Calculated properties

Li3NiFe4O8 (P-4m2)
functional: r²SCAN+U
volume: 9.1 Å³/atom